First-principles data

We ran PET-MAD-S 1.6+D3(BJ) (machine-learned potential) on Sc2H2ClBr3 (P3m1) and found that its formation energy from the elements is -1.76 eV/atom. We ran PET-OMat-S (machine-learned potential) on tetragonal Ni3Rh (I4/mmm, tetragonal) (remark: without LO-TO splitting) and found that its highest phonon wavenumber at q = 0 (without LO–TO splitting) is 262 cm⁻¹. We ran SCAN+rVV10 on Sc2InGaN4 (R3m) (+1.6% uniaxial strain along [0001]) and found that its computed lowest direct band-gap energy E_dir is 1.718 eV. When In2Al3PAs4 (I-4m2) is calculated with Hartree-Fock, the computed band gap is 7.17 eV. We ran PET-OMat-S (machine-learned potential) on TiVMo2O6 (R3) (+3.6% biaxial strain in the (0001) plane, other dimensions held) (remark: without LO-TO splitting) and found that its highest phonon wavenumber at q = 0 (without LO–TO splitting) is 558 cm⁻¹. When tetragonal Sn2HgBeAs4 (I-4, tetragonal) is calculated with DFT (r2SCAN), the formation energy from the elements is -0.13 eV/atom. When trigonal Mo5W (P-3m1, trigonal) is calculated with AM05, the volume is 15.3 Å³ per atom. We ran DFT (LDA) on rhombohedral Al2Ga2In3As7 (R3m, rhombohedral) (cell parameters taken from In3Ga2Al2P7) and found that its computed lowest direct band-gap energy E_dir is 0.452 eV. We ran r2SCAN+rVV10 on tetragonal Al5Co (P4/mmm, tetragonal) and found that its volume is 14.4 Å³ per atom. We ran hybrid DFT (HSE06) on FrCs4HBr4 (I4/m) (+3% uniaxial strain along [100]) and found that its volume is 48.3 Å³ per atom. When orthorhombic ordered Hf0.5Zr0.5Ni (Amm2, orthorhombic) is calculated with vdW-DF3-opt1, the DOS near EF (about ±0.2 eV) is 0.641 states/eV per atom and the avg. Fermi velocity vF is 3.265 10⁵ m/s. When YInSc2Te2 (P4mm) (+0.8% biaxial strain in the (001) plane) is calculated with HISS+SOC, the DOS near EF (about ±0.2 eV) is 0.534 states/eV per atom, the strain energy per atom is 0.753 meV per atom and the direction-averaged in-plane stress σip (positive for tension) is 0.709 GPa. We ran DFT (r2SCAN) on tetragonal NiGe (P4/nmm, tetragonal) ((110) plane strained biaxially by -4.5%) and found that its computed band gap is 0.00 eV. When C2HgN2S2 (C2/m) (at 1 GPa) is calculated with HSE06+D3, the computed band gap is 3.46 eV. We ran DFT-PBEsol on rhombohedral TiScP2 (R-3m, rhombohedral) and found that its DOS near EF (about ±0.2 eV) is 0.498 states/eV per atom and its avg. Fermi velocity vF is 4.476 10⁵ m/s. When tetragonal Au2BaO4 (I41/a, tetragonal) is calculated with r2SCAN+D3(BJ)-ATM, the static relative permittivity is 10.0.